FeMoO4F (C2/c); hybrid DFT (HSE06); calculated band gap Eg: 3.88 eV
Ba2Sr6RhIr (Fm-3m); DFT (r2SCAN); calculated band gap Eg: 0.00 eV
Mg6NiAu5 (Cmmm); DFT (r2SCAN); calculated band gap Eg: 0.00 eV
Co3MgSc4 (#123); DFT (r2SCAN); calculated band gap Eg: 0.00 eV
CaScNi2P2 (P-3m1); DFT (r2SCAN); calculated band gap Eg: 0.00 eV
C13H7CdNO5 (#2); hybrid DFT (HSE06); calculated band gap Eg: 3.97 eV
K2Li2NpO4 (C2/m); hybrid DFT (HSE06); calculated band gap Eg: 3.58 eV
CrRhTe4 (#10); hybrid DFT (HSE06); calculated band gap Eg: 0.00 eV
C15H13ClO4 (#2); hybrid DFT (HSE06); calculated band gap Eg: 3.42 eV
La6US12 (R-3); hybrid DFT (HSE06); calculated band gap Eg: 2.06 eV
LiRbSe3U (#63); r2SCAN+rVV10; calculated band gap Eg: 0.79 eV
LaS4Y2 (#63); hybrid DFT (HSE06); calculated band gap Eg: 0.00 eV
C8H6AgN3O2 (#14); hybrid DFT (HSE06); calculated band gap Eg: 3.64 eV
Ge3Zr5 (#140); DFT (r2SCAN); calculated band gap Eg: 0.00 eV [expt.: Ge3Zr5 (P63/mcm): band gap 0 eV (metallic, no gap)]
GaTiI4 (C2/m); hybrid DFT (HSE06); calculated band gap Eg: 0.79 eV
Li3VO4·6H2O (#146); hybrid DFT (HSE06); calculated band gap Eg: 5.78 eV
NaO4VZn (#82); hybrid DFT (HSE06); calculated band gap Eg: 4.89 eV
EuFSbZn (#129); hybrid DFT (HSE06); calculated band gap Eg: 0.54 eV
Co4Ni15Ge (P4/mmm); hybrid DFT (HSE06); calculated band gap Eg: 0.00 eV
RbHg2F8 (P-1); hybrid DFT (HSE06); calculated band gap Eg: 0.00 eV
Rb2KNpO4 (C2/m); hybrid DFT (HSE06); calculated band gap Eg: 3.37 eV
Al5La2Pt3 (#72); DFT (r2SCAN); calculated band gap Eg: 0.00 eV
Pr2S5U (#62); hybrid DFT (HSE06) (remark: 4f levels left out); calculated band gap Eg: 1.54 eV
AgF6Na2Ni (#14); hybrid DFT (HSE06); calculated band gap Eg: 1.80 eV